optB86b-vdW gives the Pb_Sn defect in Cu2CdSnS2Se2 (Fmm2) (1 out of 4) (remark: doubtful: it includes the strain energy of another functional's geometry) an energy of substitution of 0.77 eV.

LDA gives the P_Si defect (site 2 of 9) in GeSi9C2 (Pmm2) (1 out of 36) (remark: doubtful: it includes the strain energy of another functional's geometry) an energy of substitution of -0.40 eV.

vdW-DF-C09 predicts that the Zn_Cu defect in Sc3Cu3SiGe2 (P31m) (1 out of 9) (remark: doubtful: it includes the strain energy of another functional's geometry) has an energy of substitution of 0.07 eV.

PET-OMat-S (machine-learned potential) gives the Ga_Hg defect in MgCd2HgTe4 (I-42m) (1 out of 4) an energy of substitution of 0.00 eV.